When CF$_4$ on amorphous HfO$_2$ (6.7 F per nm²) (coverage 0.84 × 10¹⁴ cm⁻², molecular state) is calculated with HSE06-D3//r2SCAN+rVV10 (remark: not checked against measurements; one small patch, and a learned potential made the glass; the surface is metastable, as it has a lower form), the adsorption energy, negative when adsorption is favourable is -0.33 eV. We ran optB88-vdW//rev-vdW-DF2 on CH$_3$CH(CH$_3$)OH on Ru(0001) with 5.9 preadsorbed CH$_3$ per nm² (1.02 nm² of surface per periodic cell) (remark: the same calculation in rev-vdW-DF2 missed its lab check on clean surfaces) and found that its surface binding energy of the adsorbate, E$_b$ (negative if bound) is -0.80 eV and its E$_{ads}$ − E$_{ads}$(clean surface), positive if weaker is 0.16 eV.